Simulation summary

Ni-Ga compound Ni5Ga [Cmmm]
functional: r²SCAN
product of resistivity and electron mean free path along the least favourable axis: 12.3 ×10⁻¹⁶ Ω m²
current spin polarization: 59 %

Zr-Ti-Mo compound ZrTi6Mo2 [P-3m1]
functional: r²SCAN
product of resistivity and electron mean free path along the least favourable axis: 23.2 ×10⁻¹⁶ Ω m²
current spin polarization: 7 %

Mg-Pt-Ag compound Mg3PtAg2 [P-3m1]
functional: r²SCAN
product of resistivity and electron mean free path along the least favourable axis: 11.0 ×10⁻¹⁶ Ω m²

Mg-Hf-Pd compound MgHfPd3 [Cm]
functional: r²SCAN
product of resistivity and electron mean free path along the least favourable axis: 14.2 ×10⁻¹⁶ Ω m²

ZnLa4GeO [Cmcm]
functional: r²SCAN
product of resistivity and electron mean free path along the least favourable axis: 28.4 ×10⁻¹⁶ Ω m²

Zn-In compound Zn2In [P63/mmc]
functional: r²SCAN
product of resistivity and electron mean free path along the least favourable axis: 10.9 ×10⁻¹⁶ Ω m²

Zr-Mn-Ga compound ZrMn5Ga7 [Imm2]
functional: r²SCAN
product of resistivity and electron mean free path along the least favourable axis: 42.8 ×10⁻¹⁶ Ω m²

Mg-Ti compound Mg2Ti [P-3m1]
functional: r²SCAN
product of resistivity and electron mean free path along the least favourable axis: 113 ×10⁻¹⁶ Ω m²

HfRh5Si (hafnium rhodium silicide) [P4/mmm]
functional: r²SCAN
product of resistivity and electron mean free path along the least favourable axis: 11.6 ×10⁻¹⁶ Ω m²

Sc-Ni-Ga-Sn compound Sc3NiGa3Sn2 [P-62m]
functional: r²SCAN
product of resistivity and electron mean free path along the least favourable axis: 21.2 ×10⁻¹⁶ Ω m²

Ti-Nb-Mn compound TiNbMn2 [P4/mmm]
functional: r²SCAN
product of resistivity and electron mean free path along the least favourable axis: 9.84 ×10⁻¹⁶ Ω m²
current spin polarization: -22 %

Mg3ZnGa12 [P4/mmm]
functional: r²SCAN
product of resistivity and electron mean free path along the least favourable axis: 11.3 ×10⁻¹⁶ Ω m²

Sc-Ag-Zn compound ScAg2Zn10 [Fmmm]
functional: r²SCAN
product of resistivity and electron mean free path along the least favourable axis: 12.0 ×10⁻¹⁶ Ω m²

Hf-Zn compound HfZn2 [P-62m]
functional: r²SCAN
product of resistivity and electron mean free path along the least favourable axis: 84.6 ×10⁻¹⁶ Ω m²

V-Ni-Pd compound V2Ni8Pd [P-1]
functional: r²SCAN
product of resistivity and electron mean free path along the least favourable axis: 21.1 ×10⁻¹⁶ Ω m²

Sr-Rh-Cu compound Sr2Rh2Cu3 [C2/m]
functional: r²SCAN
product of resistivity and electron mean free path along the least favourable axis: 43.5 ×10⁻¹⁶ Ω m²

Al2Ir2CoMnZr2 [P-4m2]
functional: r²SCAN
product of resistivity and electron mean free path along the least favourable axis: 35.1 ×10⁻¹⁶ Ω m²
current spin polarization: 77 %

SrCo2P4 [I4/mmm]
functional: r²SCAN
product of resistivity and electron mean free path along the least favourable axis: 16.7 ×10⁻¹⁶ Ω m²
current spin polarization: 9 %

VCuGe2 (vanadium copper germanide) [P4/nmm]
functional: r²SCAN
product of resistivity and electron mean free path along the least favourable axis: 59.0 ×10⁻¹⁶ Ω m²

Ce3Pm4YN8 [R-3m]
functional: r²SCAN
product of resistivity and electron mean free path along the least favourable axis: 40.7 ×10⁻¹⁶ Ω m²

La-Au-Zn compound La3Au2Zn [Cmmm]
functional: r²SCAN
product of resistivity and electron mean free path along the least favourable axis: 16.9 ×10⁻¹⁶ Ω m²

Sc-In-Ga compound ScInGa2 [P4/mmm]
functional: r²SCAN
product of resistivity and electron mean free path along the least favourable axis: 13.0 ×10⁻¹⁶ Ω m²

La3SeS2 [Immm]
functional: r²SCAN+rVV10
product of resistivity and electron mean free path along the least favourable axis: 14.1 ×10⁻¹⁶ Ω m²

Rh3Sb (rhodium antimonide) [P63/mmc]
functional: r²SCAN
product of resistivity and electron mean free path along the least favourable axis: 15.0 ×10⁻¹⁶ Ω m²